DFT results

According to PBEsol ΔSCF on r2SCAN+rVV10 geometries, a surface Hf atom (bonded to 6 O, and to O of the adsorbate; 1.3 Å below the adsorbate-free surface's top heavy atom) beside intact adsorbed EtCOOH on clean m-HfO2(-111) (coverage 0.76 per nm²) (remark: its lab check passed, but had no case like this; at best metastable, as a reacted form is lower; a bond of the surface opens; less sure for a transition metal in a compound) has a Hf 4f7/2 binding energy shift relative to the substrate peak of 0.08 eV.

According to r2SCAN ΔSCF on r2SCAN+rVV10 geometries, a C atom (in C7H9Ru; bonded to H, 2 C and Ru; one of 4 alike) of the adsorbed product of the step O-H* + Ru(EtCp)(dmpd) → O-Ru(EtCp)* + Hdmpd (dmpd = 2,4-dimethylpentadienyl) on α-cristobalite SiO2(101) surface with 4.9 single silanol groups per nm² (coverage 0.61 per nm²) (remark: not checked against measurements; the product may have lower forms) has a core-level C 1s binding-energy shift (relative to C bonded to H, 2 C and Ru in gaseous Ru(EtCp)(dmpd), C-C 1.43 Å, C-Ru 2.22 Å) of 0.55 eV, an initial-state part of the C 1s shift (relative to C bonded to H, 2 C and Ru in gaseous Ru(EtCp)(dmpd), C-C 1.43 Å, C-Ru 2.22 Å) of 0.80 eV and a final-state (screening) part of the C 1s shift (relative to C bonded to H, 2 C and Ru in gaseous Ru(EtCp)(dmpd), C-C 1.43 Å, C-Ru 2.22 Å) of -0.25 eV.